Computed values

formula, symmetry, theory, result
Mg5Zn24, I-43m, r²SCAN, ε1 at 633 nm -33; absorptive part ε2 of the complex permittivity for 633 nm light 29
Zn₃MnF₈, "Cm, no. 8", r2SCAN+U, E(VB) − E(VB−1) in the spin channel of the valence-band maximum 0.11 eV
K2BaZn2O4, C2/m, r²SCAN, CBM effective mass 0.44 m_e
Ca₃Ni₈Au, "R3m, no. 160", r²SCAN, plasma frequency 2.50 eV; root-mean-square Fermi velocity 2.16 ×10⁵ m/s; product of electrical resistivity ρ and carrier mean free path λ 20.5 ×10⁻¹⁶ Ω m²; lowest free-carrier plasma energy 2.06 eV; maximum plasma frequency 2.70 eV; resistivity scaling figure of merit ρλ for the best axis 18.2 ×10⁻¹⁶ Ω m²
EuCo₈P₅, "Pmmn, no. 59", r²SCAN, volume per atom 12.1 Å³ per atom
CrRh₃, "P6₃/mmc, no. 194", r²SCAN, dNN(Cr–Rh) 2.64 Å
C₁₀H₁₃Cl₃S₂Se, "P-1, no. 2", r2SCAN+rVV10, CBM effective mass 29.00 m_e
Zr₃Co₂RuGa₃, "P-62m, no. 189", r²SCAN, dNN(Co–Ga) 2.58 Å; dNN(Ru–Ga) 2.58 Å; dNN(Zr–Co) 2.73 Å
Mg4Rh2PtAu, R-3m, r²SCAN, dNN(Mg–Pt) 2.66 Å; dNN(Mg–Rh) 2.68 Å; dNN(Mg–Au) 2.73 Å
Fr2KGdAt6, Fm-3m, r2SCAN+rVV10, m(Gd) 7.01 Bohr magnetons
Na₂UMoO₆, "P2₁/c, no. 14", r2SCAN+U, O 2p orbital occupancy per atom 4.8; VBM-referenced center of mass of the occupied O 2p partial DOS -3.87 eV
Cs₂PbI₂Br₂, "I4/mmm, no. 139", r2SCAN+rVV10, mn* parallel to the (001) plane 0.23 m_e; electron effective mass along the c axis 3.3 m_e
CaSc₃Pd₄, "P4/mmm, no. 123", r²SCAN, dNN(Sc–Pd) 2.76 Å; dNN(Ca–Pd) 3.15 Å
Y2ScAl, Imm2, r²SCAN, "absorption cross section per particle volume (C_abs/V) for a small sphere immersed in water, 400 to 700 nm 18 μm²/μm³; absorption cross section per particle volume (C_abs/V) for a small sphere immersed in water, 700 to 1350 nm 5.9 μm²/μm³"
AgCuHgF₆, "P4₂nm, no. 102", HSE06, computed min. direct gap 0.79 eV; computed SOC-corrected band gap 0.76 eV
NaLi₂TaSe₄, "P-42m, no. 111", r2SCAN+rVV10, hole effective mass in the ab plane 1.7 m_e; hole effective mass along c 5.5 m_e
SnWO4, P21/c, r²SCAN, hole effective mass at 26 degrees from the direction perpendicular to the bc plane 0.89 m_e; hole effective mass along a direction 6° from [10−1] 2.6 m_e; hole effective mass along the b axis 7.9 m_e
Ca₂ScZrBi₄, "P2/m, no. 10", r2SCAN+rVV10, spectral reflectance R(λ) at 450 nm 35 %; spectral reflectance R(λ) at 550 nm 34 %; spectral reflectance R(λ) at 633 nm 37 %; spectral reflectance R(λ) at 650 nm 39 %
Sc₂CrAgC, "P4/mmm, no. 123", r²SCAN, ε1 at 633 nm 3.4; absorptive part ε2 of the complex permittivity for 633 nm light 13
Sc₆Rh₅Sn, "Immm, no. 71", r²SCAN, worst-axis ρ0λ 19.3 ×10⁻¹⁶ Ω m²
Ag6NiF8, R-3, HSE06, computed min. direct gap 2.15 eV
ordered RbCaAs₀.₅P₀.₅, "P4mm, no. 99", HSE06, computed energy band gap 2.23 eV
Fr₂Rh₃O₄, "Fmmm, no. 69", r²SCAN, spectral extent of optical hyperbolicity 0.88 eV; interband ε2 averaged over 800–2500 nm 4.3
Mg2SnO4, P4122, r²SCAN, CBM effective mass 0.35 m_e